We ran r2SCAN+U on SrNi(SeO4)2 [R-3] (remark: without LO-TO splitting) and found that its highest Γ-point phonon frequency is 894 cm-1.

When negative charge carriers (e⁻) in low-pressure magnesium boron nitride is calculated with r2SCAN + SOC, the Seebeck coefficient at 300 K and a carrier concentration of 1e+18 cm⁻³ is -367 uV/K, the Seebeck coefficient at 300 K and a carrier concentration of 1e+19 cm⁻³ is -182 uV/K and the Seebeck coefficient at 300 K and a carrier concentration of 1e+20 cm⁻³ is -47 uV/K.

When Cd4TeSe2S [I-42m] is calculated with HSE06 + SOC, the S_undoped(900 K) with DOS scattering is -804 uV/K.

When CrRh2Te4 [C2/m] is calculated with DFT (r2SCAN), the magnetic moment per atom is 0.00 μB per atom.